First-principles data

1. a free-standing (100) film of 6 cation layers cut from antipolar orthorhombic (Pbca) ZrO2, indexed on a 10.1 × 5.3 × 5.1 Å cell, with 2 NH3 taken up on each face per 27 Å² cell: r2SCAN+rVV10 (remark: not checked against measurements) Δd_1,2/d_bulk (cation layers counted from the surface, average of both surfaces) -1.4 %, Δd_2,3/d_bulk (cation layers counted from the surface, average of both surfaces) 0.1 %, Δd_3,4/d_bulk (cation layers counted from the surface, average of both surfaces) -0.1 %
2. freestanding (010)-oriented Hf0.5Zr0.5O2 thin film 12 cation layers thick, cut from the ferroelectric orthorhombic Pca2_1 phase, polarization along the c axis, alternating Hf/Zr layers, bare surfaces: r2SCAN+rVV10 (remark: this method missed its lab check) Δd_1,2/d_bulk (cation layers counted from the surface, average of both surfaces) -3.4 %, Δd_2,3/d_bulk (cation layers counted from the surface, average of both surfaces) 0.2 %, Δd_3,4/d_bulk (cation layers counted from the surface, average of both surfaces) -0.4 %, Δd_4,5/d_bulk (cation layers counted from the surface, average of both surfaces) 0.0 %, Δd_5,6/d_bulk (cation layers counted from the surface, average of both surfaces) -0.1 %, Δd_6,7/d_bulk (cation layers counted from the surface, average of both surfaces) 0.0 %
3. a free-standing (110) film of 4 cation layers cut from rutile (P42/mnm) SnO2, in-plane lattice relaxed, with areas as cut, bare: r2SCAN+rVV10 (remark: this method missed its lab check) Δd_1,2/d_bulk (cation layers counted from the surface, average of both surfaces) 1.6 %, Δd_2,3/d_bulk (cation layers counted from the surface, average of both surfaces) 0.5 %
4. freestanding (110)-oriented HfO2 thin film 8 cation layers thick, cut from the ferroelectric orthorhombic Pca2_1 phase, polar axis ∥ c, double-sided HCl adsorption at 3 per 36 Å² per face: r2SCAN+rVV10 (remark: not checked against measurements; some molecules are loosely bound and turn easily; sensitive to the arrangement of H) bulk-referenced out-of-plane strain between cation planes 1 and 2 (labeled from the higher-vacuum-level side) 6.7 %, bulk-referenced out-of-plane strain between cation planes 2 and 3 (labeled from the higher-vacuum-level side) -2.9 %, bulk-referenced out-of-plane strain between cation planes 3 and 4 (labeled from the higher-vacuum-level side) 3.0 %, bulk-referenced out-of-plane strain between cation planes 4 and 5 (labeled from the higher-vacuum-level side) -1.2 %, bulk-referenced out-of-plane strain between cation planes 5 and 6 (labeled from the higher-vacuum-level side) 2.0 %, bulk-referenced out-of-plane strain between cation planes 6 and 7 (labeled from the higher-vacuum-level side) -1.6 %
5. 6-cation-layer rutile (P42/mnm) TiO2(101) slab in vacuum, in-plane lattice: relaxed, reference area: as cut, surfaces: bare: r2SCAN+rVV10 (remark: this method missed its lab check) Δd_1,2/d_bulk (cation layers counted from the surface, average of both surfaces) -5.3 %, Δd_2,3/d_bulk (cation layers counted from the surface, average of both surfaces) 3.4 %, Δd_3,4/d_bulk (cation layers counted from the surface, average of both surfaces) -2.4 %
6. (110)-cut slab of B1-GaN (Fm-3m) with 7 cationic layers and vacuum on both sides, nothing adsorbed on either face: r2SCAN+rVV10 (remark: this method missed its lab check; it may have no barrier to the lower form; only metastable) Δd_1,2/d_bulk (cation layers counted from the surface, average of both surfaces) -12.3 %, Δd_2,3/d_bulk (cation layers counted from the surface, average of both surfaces) 8.4 %, Δd_3,4/d_bulk (cation layers counted from the surface, average of both surfaces) -1.9 %
7. free-standing (100) film of 8 cation layers cut from body-centred tetragonal (P42/mnm) AlN, indices defined for lattice constants 5.3, 5.3, 3.1 Å, nothing adsorbed: r2SCAN+rVV10 (remark: this method missed its lab check) Δd_1,2/d_bulk (cation layers counted from the surface, average of both surfaces) -5.3 %, Δd_2,3/d_bulk (cation layers counted from the surface, average of both surfaces) -1.1 %, Δd_3,4/d_bulk (cation layers counted from the surface, average of both surfaces) -0.3 %, Δd_4,5/d_bulk (cation layers counted from the surface, average of both surfaces) -0.1 %
8. free-standing α-Al2O3(10-10) slab (corundum, R-3c) with 12 cation layers, hkl in the 4.8 × 4.8 × 13.0 Å cell setting, 3 HCl/62 Å² adsorbed on each face: r2SCAN+rVV10 (remark: not checked against measurements) Δd_1,2/d_bulk (cation layers counted from the surface, average of both surfaces) -9.7 %, Δd_2,3/d_bulk (cation layers counted from the surface, average of both surfaces) 4.3 %, Δd_3,4/d_bulk (cation layers counted from the surface, average of both surfaces) -1.4 %, Δd_4,5/d_bulk (cation layers counted from the surface, average of both surfaces) 0.8 %, Δd_5,6/d_bulk (cation layers counted from the surface, average of both surfaces) -0.4 %, Δd_6,7/d_bulk (cation layers counted from the surface, average of both surfaces) 0.3 %